Calculated properties

Crystal & Space group & Case & Theory & Result \\
\hline
Mg₂AgGe & F-43m, #216 & - & rSCAN & near-Fermi-level density of states (DOS, window half-width ≈ 0.2 eV) 0.451 states/eV per atom; mean carrier speed at the Fermi energy 8.671 10⁵ m/s \\
HfTe₂ & - & nanosheet & WC & near-Fermi-level density of states (DOS, window half-width ≈ 0.2 eV) 0.248 states/eV per atom \\
HfZrNbN₃ & P3m1, #156 & - & r²SCAN & near-Fermi-level density of states (DOS, window half-width ≈ 0.2 eV) 0.334 states/eV per atom \\
RuPtPdNi & Pmmm, #47 & keeping the FePtPdNi lattice & GGA-PBEsol & near-Fermi-level density of states (DOS, window half-width ≈ 0.2 eV) 1.502 states/eV per atom; mean carrier speed at the Fermi energy 2.992 10⁵ m/s; max. atomic spin moment m_s 0.000 μB \\